Computed values

When a Si vacancy near the SiO$_2$/4H-SiC interface, with SiO$_2$ on both polar faces (site bound to 4 C in 4H-SiC, 3.8 Å from interface 2, where its (000$\bar{1}$) carbon face meets SiO$_2$) is calculated with r²SCAN (remark: one site in one model; the defect moves or rebonds away from this site; the same calculation in HSE06 missed its lab check), the transition level above valence band of 4H-SiC (+2/+1) is 0.85 eV, the transition level above valence band of 4H-SiC (+1/0) is 1.58 eV and the transition level above valence band of 4H-SiC (0/-1) is 1.30 eV.

We ran TASK on interstitial H near the interface of Al2O3 on 4H-SiC(0001) (2.5 Å into the 4H-SiC from interface 1, the Si face, (0001), of 4H-SiC against Al2O3, bonded to 1 C + 1 Si at charge +1, bonded to 3 Si at charge -1) (remark: one site in one model; a metastable level in HSE06; the same calculation in HSE06 missed its lab check) and found that its transition level above valence band of 4H-SiC (0/-1) is 0.82 eV.